Calculated properties

We ran HSE06+SOC on CB electrons in tin tetraborate (space group Pmn2_1) and found that its thermoelectric power (TEP) at 300 K with doping of 1e+21 per cubic centimetre is -16 μV/K.
We ran HSE06+SOC on CB electrons in Li2B2Se5 (space group C2/c) and found that its thermoelectric power (TEP) at 300 K with doping of 1e+21 per cubic centimetre is -30 μV/K.
We ran r²SCAN+SOC on holes in CaZnGe (space group P63/mmc) (remark: The undoped crystal's own electrons and holes change the coefficient by 10 μV/K or more up to 10²⁰ per cm³ at 300 K, up to 10²⁰ at 600 K and up to 10²⁰ at 900 K, and the second set's often at heavier doping and lower temperature too. Those values, of which some even have their sign reversed, hang on the overlap, and on giving electrons and holes the same relaxation time. r2SCAN can close a real gap. HSE06 gives these bands no gap) and found that its thermoelectric power (TEP) at 300 K with doping of 1e+20 per cubic centimetre is -6 μV/K.
When electrons in γ-In2Se3 (space group P61) is calculated with HSE06+SOC, the thermoelectric power (TEP) at 300 K with doping of 1e+18 per cubic centimetre is -256 μV/K, the thermoelectric power (TEP) at 300 K with doping of 1e+19 per cubic centimetre is -94 μV/K and the thermoelectric power (TEP) at 300 K with doping of 1e+20 per cubic centimetre is -26 μV/K.
We ran HSE06+SOC on CB electrons in antifluorite magnesium plumbide and found that its thermoelectric power (TEP) at 300 K with doping of 1e+18 per cubic centimetre is -45 μV/K, its thermoelectric power (TEP) at 300 K with doping of 1e+19 per cubic centimetre is -47 μV/K, its thermoelectric power (TEP) at 300 K with doping of 1e+20 per cubic centimetre is -58 μV/K and its thermoelectric power (TEP) at 300 K with doping of 1e+21 per cubic centimetre is -40 μV/K.
When holes in Hg3SiS2F6 (space group P-3m1) is calculated with HSE06+SOC, the thermoelectric power (TEP) at 300 K with doping of 1e+18 per cubic centimetre is 690 μV/K, the thermoelectric power (TEP) at 300 K with doping of 1e+19 per cubic centimetre is 492 μV/K, the thermoelectric power (TEP) at 300 K with doping of 1e+20 per cubic centimetre is 294 μV/K and the thermoelectric power (TEP) at 300 K with doping of 1e+21 per cubic centimetre is 109 μV/K.
When positive charge carriers (holes) in Cd5TeS4 (space group R3m) is calculated with r²SCAN+SOC (remark: The undoped crystal's own electrons and holes change the coefficient by 10 μV/K or more up to 10¹⁹ per cm³ at 300 K, up to 10¹⁹ at 600 K and up to 10²⁰ at 900 K, and the second set's often at heavier doping and lower temperature too. Those values, of which some even have their sign reversed, hang on the gap, and on giving electrons and holes the same relaxation time. r2SCAN can close a real gap. HSE06 gives these bands a gap of 0.31 eV), the thermoelectric power (TEP) at 300 K with doping of 1e+18 per cubic centimetre is 3 μV/K.
When positive charge carriers (holes) in tantalum nickel selenide (space group Cmcm) is calculated with r²SCAN+SOC (remark: The undoped crystal's own electrons and holes change the coefficient by 10 μV/K or more up to 10²⁰ per cm³ at 300 K, up to 10²¹ at 600 K and up to 10²¹ at 900 K, and the second set's often at heavier doping and lower temperature too. Those values, of which some even have their sign reversed, hang on the overlap, and on giving electrons and holes the same relaxation time. r2SCAN can close a real gap), the thermoelectric power (TEP) at 300 K with doping of 1e+18 per cubic centimetre is -2 μV/K and the thermoelectric power (TEP) at 300 K with doping of 1e+19 per cubic centimetre is 0 μV/K.
When positive charge carriers (holes) in CsCu2Cl3 (space group Cmcm) is calculated with HSE06+SOC (remark: The holes are so heavy that they may hop rather than move in bands, which the calculation assumes), the thermoelectric power (TEP) at 300 K with doping of 1e+18 per cubic centimetre is 731 μV/K, the thermoelectric power (TEP) at 300 K with doping of 1e+19 per cubic centimetre is 533 μV/K, the thermoelectric power (TEP) at 300 K with doping of 1e+20 per cubic centimetre is 338 μV/K and the thermoelectric power (TEP) at 300 K with doping of 1e+21 per cubic centimetre is 167 μV/K.
We ran HSE06+SOC on positive charge carriers (holes) in HfGeTe (space group P4/nmm) and found that its thermoelectric power (TEP) at 300 K with doping of 1e+18 per cubic centimetre is 2 μV/K, its thermoelectric power (TEP) at 300 K with doping of 1e+19 per cubic centimetre is 2 μV/K, its thermoelectric power (TEP) at 300 K with doping of 1e+20 per cubic centimetre is 1 μV/K and its thermoelectric power (TEP) at 300 K with doping of 1e+21 per cubic centimetre is -4 μV/K.
We ran HSE06+SOC on CB electrons in Ca4(CN2)N2 (space group Pnma) and found that its thermoelectric power (TEP) at 300 K with doping of 1e+21 per cubic centimetre is -14 μV/K.
We ran HSE06+SOC on positive charge carriers (holes) in Ba3Bi2MgO9 (space group P-3m1) and found that its thermoelectric power (TEP) at 300 K with doping of 1e+18 per cubic centimetre is 740 μV/K, its thermoelectric power (TEP) at 300 K with doping of 1e+19 per cubic centimetre is 542 μV/K, its thermoelectric power (TEP) at 300 K with doping of 1e+20 per cubic centimetre is 345 μV/K and its thermoelectric power (TEP) at 300 K with doping of 1e+21 per cubic centimetre is 161 μV/K.
We ran HSE06+SOC on CB electrons in BaS4O13 (space group C2/c) and found that its thermoelectric power (TEP) at 300 K with doping of 1e+21 per cubic centimetre is -18 μV/K.
We ran r²SCAN+SOC on CB electrons in α-Na2MgPb (remark: The undoped crystal's own electrons and holes change the coefficient by 10 μV/K or more up to 10²⁰ per cm³ at 300 K, up to 10²⁰ at 600 K and up to 10²⁰ at 900 K, and the second set's often at heavier doping and lower temperature too. Those values, of which some even have their sign reversed, hang on the overlap, and on giving electrons and holes the same relaxation time. r2SCAN can close a real gap. HSE06 gives these bands no gap) and found that its thermoelectric power (TEP) at 300 K with doping of 1e+20 per cubic centimetre is -3 μV/K.
We ran r²SCAN+SOC on electrons in kermesite (Sb2OS2) (space group P-1) and found that its thermoelectric power (TEP) at 300 K with doping of 1e+21 per cubic centimetre is -15 μV/K.
We ran HSE06+SOC on positive charge carriers (holes) in SnAs4Se7 (space group P-3m1) and found that its thermoelectric power (TEP) at 300 K with doping of 1e+21 per cubic centimetre is 44 μV/K.
We ran r²SCAN+SOC on CB electrons in C6H10CdCl4N2 (space group P2_1/c) and found that its thermoelectric power (TEP) at 300 K with doping of 1e+21 per cubic centimetre is -7 μV/K.
When positive charge carriers (holes) in BaSr3Ge2 (space group Pmc2_1) is calculated with HSE06+SOC, the thermoelectric power (TEP) at 300 K with doping of 1e+21 per cubic centimetre is 45 μV/K.
When positive charge carriers (holes) in CaNiO3 (space group P6_3mc) is calculated with HSE06+SOC, the thermoelectric power (TEP) at 300 K with doping of 1e+18 per cubic centimetre is 566 μV/K, the thermoelectric power (TEP) at 300 K with doping of 1e+19 per cubic centimetre is 369 μV/K, the thermoelectric power (TEP) at 300 K with doping of 1e+20 per cubic centimetre is 182 μV/K and the thermoelectric power (TEP) at 300 K with doping of 1e+21 per cubic centimetre is 73 μV/K.
We ran HSE06+SOC on positive charge carriers (holes) in ZrSnO4 (space group I-4m2) and found that its thermoelectric power (TEP) at 300 K with doping of 1e+18 per cubic centimetre is 700 μV/K, its thermoelectric power (TEP) at 300 K with doping of 1e+19 per cubic centimetre is 502 μV/K, its thermoelectric power (TEP) at 300 K with doping of 1e+20 per cubic centimetre is 308 μV/K and its thermoelectric power (TEP) at 300 K with doping of 1e+21 per cubic centimetre is 149 μV/K.
We ran HSE06+SOC on positive charge carriers (holes) in double perovskite Ba2LuNbO6 and found that its thermoelectric power (TEP) at 300 K with doping of 1e+18 per cubic centimetre is 759 μV/K, its thermoelectric power (TEP) at 300 K with doping of 1e+19 per cubic centimetre is 560 μV/K, its thermoelectric power (TEP) at 300 K with doping of 1e+20 per cubic centimetre is 364 μV/K and its thermoelectric power (TEP) at 300 K with doping of 1e+21 per cubic centimetre is 177 μV/K.
We ran r²SCAN+SOC on positive charge carriers (holes) in PdSb2S4 (space group P2_1/c) (remark: The undoped crystal's own electrons and holes change the coefficient by 10 μV/K or more up to 10¹⁹ per cm³ at 900 K, and the second set's often at heavier doping and lower temperature too. Those values hang on the gap, and on giving electrons and holes the same relaxation time. r2SCAN usually makes a gap too narrow. HSE06 gives these bands a gap of 1.40 eV) and found that its thermoelectric power (TEP) at 300 K with doping of 1e+21 per cubic centimetre is 25 μV/K.
We ran HSE06+SOC on positive charge carriers (holes) in BaBi2O6 (space group Fddd) and found that its thermoelectric power (TEP) at 300 K with doping of 1e+18 per cubic centimetre is 611 μV/K, its thermoelectric power (TEP) at 300 K with doping of 1e+19 per cubic centimetre is 413 μV/K, its thermoelectric power (TEP) at 300 K with doping of 1e+20 per cubic centimetre is 225 μV/K and its thermoelectric power (TEP) at 300 K with doping of 1e+21 per cubic centimetre is 102 μV/K.
When positive charge carriers (holes) in CuGaSiSe4 (space group I-4) is calculated with HSE06+SOC, the thermoelectric power (TEP) at 300 K with doping of 1e+18 per cubic centimetre is 551 μV/K, the thermoelectric power (TEP) at 300 K with doping of 1e+19 per cubic centimetre is 364 μV/K, the thermoelectric power (TEP) at 300 K with doping of 1e+20 per cubic centimetre is 222 μV/K and the thermoelectric power (TEP) at 300 K with doping of 1e+21 per cubic centimetre is 111 μV/K.